Simulation summary

monoclinic ordered Sn0.5Si0.25Ge0.25 (P2/c), 2 + 2 superlattice by SCAN => density of states within about 0.4 eV of the Fermi energy 0.181 states/eV per atom
tetragonal GeC3 (P-4m2) by DFT (r2SCAN) => formation energy 0.84 eV/atom
trigonal PbSnTa2S4 (P-3m1), 1 + 1 superlattice by DFT (PBE) (remark: doubtful: it includes the strain energy of another functional's geometry) => formation energy -0.90 eV/atom
tetragonal SnMnCu2Se2S2 (P-421m), 2 + 2 superlattice by DFT (PBE) => net magnetic moment μ 0.61 Bohr magnetons per atom